Crystal; Space group; Functional; Result
Al6 Pd2 Zn1; C2/m, no. 12; r2SCAN meta-GGA; "interband ε2 (3 eV) 14; interband ε2 (5 eV) 6.7"
Bi2 C1 Sb1 Sc5; P4/mmm, no. 123; r2SCAN meta-GGA; "interband ε2 (3 eV) 12; interband ε2 (5 eV) 10"
MgCrB4; I-4m2; r2SCAN meta-GGA; states at the Fermi level 0.21 per eV per atom
La2 S7 Th2; Imm2, no. 44; r2SCAN meta-GGA; volume 24.0 Å³/atom
Au2 Ir1 Sr6; Pnnm, no. 58; r2SCAN meta-GGA; "nearest neighbours (Sr–Ir) 2.93 Å; nearest neighbours (Sr–Au) 3.13 Å"
Eu1 La1 Pt2; Amm2, no. 38; r2SCAN meta-GGA; "nearest neighbours (Pt–Pt) 2.94 Å; nearest neighbours (Eu–Pt) 3.05 Å; nearest neighbours (La–Pt) 3.05 Å"
Ir1 La4 Pt1; C2/c, no. 15; r2SCAN meta-GGA; "mean Bader basin volume (La) 29.3 Å³; mean Bader basin volume (Ir) 37.0 Å³; mean Bader basin volume (Pt) 37.7 Å³"
As2 Ca1 Co1 Mn1; Cm, no. 8; r2SCAN meta-GGA; "elastic constant (C11) 89.4 GPa; elastic constant (C12) 47.2 GPa; elastic constant (C13) 27.7 GPa; elastic constant (C22) 119 GPa; elastic constant (C23) 25.7 GPa; elastic constant (C33) 100 GPa"